First-principles data

Calculations on an O atom (bonded to 1 In, 1 Ga and 1 Zn; 3.39 Å from the defect) at an O vacancy (charge 0; the missing O was bonded to 1 In and 2 Zn; nearest metals Zn at 1.6 Å, In at 1.8 Å, Zn at 2.1 Å, Zn at 3.8 Å and In at 4.0 Å) in low-density a-InGaZnO₄ model with ρ = 5.24 g·cm⁻³ with HSE06 on r2SCAN geometries (remark: such values missed their lab check; a learned potential made the glass) yield a quadrupole coupling C_Q of ¹⁷O of 5.07 MHz.